crystal, symmetry, functional, m_e* [mₑ]
BeHgZnSe3, Imm2, PBEsol, 0.08